a single Ta adatom at a B step (with a triangular microfacet) of Co(0001) was studied in RPBE, where its shortest distance to an Co atom at the bottom of the step equals 2.35 Å, its Bader net atomic charge at the bottom of the step equals 0.77 e and its size of the Hirshfeld local spin moment at the step foot equals 0.81 μB.